Calculated properties

Q: What does r2SCAN give for La2Pt3InGa4 (space group P-4m2) (remark: metallic, and in good metals electrons carry most of the heat)?
A: The bulk over shear modulus is 3.49, the longitudinal sound speed is 3.91 km/s, the transverse sound speed is 1.78 km/s, the mean sound speed is 2.01 km/s, the Debye temperature is 219 K and the minimum lattice thermal conductivity is 0.56 W/(m K).

Q: What does r2SCAN+rVV10 give for monoclinic InSiTe3 (space group C2/m)?
A: The electron mass within layers is 0.48 m_e, the electron density of states mass is 1.0 m_e, the effective density of conduction states at 300 K is 2.5e+19 per cm³, the distance to the next conduction band is 0.17 eV, the hole mass is 0.58 m_e and the hole mass within layers is 0.43 m_e.

Q: What does r2SCAN+rVV10 give for orthorhombic hafnium tin sulfide (HfSnS3) (space group Pnma)?
A: The elastic constant (C11) is 41.3 GPa, the elastic constant (C12) is 22.8 GPa, the elastic constant (C13) is 21.2 GPa, the elastic constant (C22) is 117 GPa, the elastic constant (C23) is 14.4 GPa and the elastic constant (C33) is 42.6 GPa.

Q: What does r2SCAN give for hexagonal Sc3CoGa5 intermetallic (space group P-62m)?
A: The electrons per atom (filled shells, Sc 3d) is 1.8, the band centre from the Fermi level (filled shells, Sc 3d) is -1.73 eV, the electrons per atom (filled shells, Co 3d) is 8.0, the band centre from the Fermi level (filled shells, Co 3d) is -1.26 eV, the electrons per atom (filled shells, Ga 4s) is 1.0 and the band centre from the Fermi level (filled shells, Ga 4s) is -6.81 eV.